underdense amorphous InGaZnO4 of density 5.24 g/cm³, O atom (of a hydroxyl; neighbours Ga at 2.02 Å (which has 5 O), In at 2.06 Å (5 O); H at 0.981 Å; 0.98 Å from the defect) at interstitial H (charge +1; as a hydroxyl; nearest metals Ga at 2.5 Å, Ga at 2.6 Å, Zn at 2.6 Å, In at 2.7 Å and Ga at 2.9 Å), 1 eV smearing, energy calibration from the experimental ZnO peak position | LAK with a full core hole on r²SCAN geometries (remark: such values missed their lab check; a learned potential made the glass) | X-ray absorption onset E_onset at the O K edge (0.25 Mb criterion): 532.70 eV | O K-edge XAS intensity-weighted average energy (IWAE, 528–548 eV): 539.74 eV | O K-edge XAS peak position (only peak): 540.1 eV